Simulation summary

Crystal; Symmetry; Theory; Volume [Å³/atom]
Mg2TiGeO6; R3; SevenNet-0 (machine-learned potential); 10.3